{"formula": "BiGa2Se4", "sg": "P4/nnc", "xc": "r2SCAN+rVV10", "per-atom electron population of the occupied Ga(4p) states": 1.7, "per-atom electron population of the occupied Se(4p) states": 4.5, "DOS-weighted average of E − E_VBM over occupied Se 4p states [eV]": -2.20}
{"formula": "La2Mg12Ag5", "sg": "R-3m", "xc": "DFT-r2SCAN", "D(EF) [per eV per atom]": 0.53}
{"formula": "Y2ScMg", "sg": "P4/mmm", "xc": "DFT-r2SCAN", "color coordinate L*": 76, "CIE 1976 a* coordinate": -2, "yellowness (b*)": -2, "C*ab": 3}
{"formula": "TaS2", "sg": "R-3m", "xc": "r2SCAN+rVV10", "resistivity–mean free path product along the worst axis [×10⁻¹⁶ Ω m²]": 151}
{"formula": "Nb6MoPt", "sg": "I4/mmm", "xc": "DFT-r2SCAN", "computed Eg^SOC [eV]": 0.00}
{"formula": "Ta3WMo8", "sg": "Immm", "xc": "DFT-r2SCAN", "shortest Mo–Mo distance [Å]": 2.71, "nearest-neighbour W–Mo distance [Å]": 2.76, "nearest-neighbour Ta–Mo distance [Å]": 2.77}
{"formula": "ZrRh6Zn5", "sg": "Cmmm", "xc": "DFT-r2SCAN", "modulus of rigidity (G) [GPa]": 78.0, "Young's modulus (Y) [GPa]": 206, "Poisson's ratio ν": 0.32, "density [g/cm^3]": 10.3, "bulk modulus (K) [GPa]": 193, "universal anisotropic index": 0.41}
{"formula": "LaGaN", "sg": "Cmcm", "xc": "DFT-r2SCAN", "plasma energy ħω_p [eV]": 4.07, "rms electron group velocity at EF [×10⁵ m/s]": 7.11, "bulk resistivity × electron mean free path [×10⁻¹⁶ Ω m²]": 22.5, "min. plasma freq. [eV]": 1.74, "maximum plasma frequency [eV]": 5.08, "best-axis ρλ [×10⁻¹⁶ Ω m²]": 14.9}
{"formula": "LiSH", "sg": "Pmc21", "xc": "DFT-r2SCAN", "energy offset between the first and second valence bands [eV]": 0.35}
{"formula": "Mn2(OH)2BrCl", "sg": "P3m1", "xc": "r2SCAN+U+rVV10", "nearest-neighbour O–H distance [Å]": 0.97, "nearest-neighbour Mn–O distance [Å]": 2.17, "nearest-neighbour H–Cl distance [Å]": 2.61, "nearest-neighbour H–Br distance [Å]": 2.70}
{"formula": "Fr2KScI6", "sg": "Fm-3m", "xc": "r2SCAN+rVV10", "mean Bader atomic volume of francium [Å^3]": 50.0, "mean Bader atomic volume of potassium [Å^3]": 19.9, "mean Bader atomic volume of scandium [Å^3]": 11.2, "mean Bader atomic volume of iodine [Å^3]": 54.7}
{"formula": "La3AcRu", "sg": "C2/m", "xc": "DFT-r2SCAN", "per-atom electron population of the occupied Ac(5f) states": 0.2, "actinium 5f band centre (filled states only, Fermi level at zero) [eV]": -1.31, "per-atom electron population of the occupied Ru(4d) states": 7.3, "ruthenium 4d band centre (filled states only, Fermi level at zero) [eV]": -2.38}
{"formula": "NiRhB", "sg": "Fdd2", "xc": "DFT-r2SCAN", "electric field gradient Vzz at Ni [×10²¹ V/m²]": 0.97, "asymmetry parameter of the electric field gradient at Ni": 0.92, "absolute value of eQV_zz/h at the nickel nucleus [MHz]": 3.78, "highest Ni NQR frequency [MHz]": 2.14, "electric field gradient Vzz at Rh [×10²¹ V/m²]": -5.89, "asymmetry parameter of the electric field gradient at Rh": 0.58}
{"formula": "KYHP3O10", "sg": "P-1", "xc": "DFT-r2SCAN", "formation energy per atom [eV atom⁻¹]": -2.62}
{"formula": "ScCo4Cu", "sg": "F-43m", "xc": "DFT-r2SCAN", "magnetization M [μB per atom]": 0.99}
{"formula": "brannerite-type CuV2O6", "sg": "C2/m", "xc": "r2SCAN+U", "absolute value of eQV_zz/h at the vanadium nucleus [MHz]": 6.15, "highest V NQR frequency [MHz]": 1.28}
{"formula": "KNa(O2)2", "sg": "P2/c", "xc": "DFT-r2SCAN", "average volume per atom [Å^3/atom]": 15.5}
{"formula": "Nb3V8Pt", "sg": "R3m", "xc": "DFT-r2SCAN", "modulus of rigidity (G) [GPa]": 71.7, "Young's modulus (Y) [GPa]": 192, "Poisson's ratio ν": 0.34, "density [g/cm^3]": 8.29, "bulk modulus (K) [GPa]": 200, "universal anisotropic index": 0.01}
{"formula": "Mg6Pt2Au", "sg": "Immm", "xc": "DFT-r2SCAN", "color coordinate L*": 89, "CIE 1976 a* coordinate": 1, "yellowness (b*)": -1, "C*ab": 2}
{"formula": "La2Ni3GaSi4", "sg": "P-4m2", "xc": "DFT-r2SCAN", "nearest-neighbour Ni–Si distance [Å]": 2.35, "nearest-neighbour Ga–Si distance [Å]": 2.48, "nearest-neighbour La–Si distance [Å]": 3.12}
{"formula": "Ni3Ga2S2", "sg": "R-3m", "xc": "DFT-r2SCAN", "d ln M/d ln V": 6.19, "bulk modulus (K) [GPa]": 93.3}
{"formula": "Sr3Ir2In3", "sg": "C2/m", "xc": "DFT-r2SCAN", "resistivity–mean free path product along the worst axis [×10⁻¹⁶ Ω m²]": 70.9}
{"formula": "ScFe4B2", "sg": "Cmmm", "xc": "DFT-r2SCAN", "local magnetic moment on Sc [Bohr magnetons]": -0.19, "local magnetic moment on B [Bohr magnetons]": -0.10}
{"formula": "InBrCl4", "sg": "C2/c", "xc": "DFT-HSE06", "computed E_gap [eV]": 3.78}